Calculated properties

bixbyite In2O3 (Ia-3), Ga on In's site next to Mo on In's site, charge +2, spin 1/2, on the In site with 6 O at a mean 2.19 Å and the In site with 6 O at a mean 2.19 Å, about C1 symmetry, nucleus: In with 6 O at 2.14 to 2.34 Å, 3.39 Å from the atom with the most spin
functional: PBEsol on HSE06 geometries
quadrupolar coupling constant CQ of ¹¹⁵In: 180 MHz
site spin magnetisation (Voronoi-cell integration): 0.004 electrons